1. In₇Au₄Sb (#38), external pressure of 3 GPa: PBEsol average volume per atom 22.7 Å^3/atom